Computed values

Na3SbO3 (space group I-43m, cubic) by r2SCAN shifted to the HSE06 gap => refractive index at long wavelengths 1.84, electronic permittivity 3.40, refractive index at 589 nm 1.92, Abbe number 15, onset of direct absorption at 1 per μm 4.12 eV, theoretical onset above band gap 0.03 eV